First-principles data

According to LDA, a (110)-oriented surface of tetragonal AsPtSr [I4_1md] (t_film = 13.6 Å) has a D(E) averaged from about 0.2 eV below to about 0.2 eV above EF of 0.488 states/eV per atom.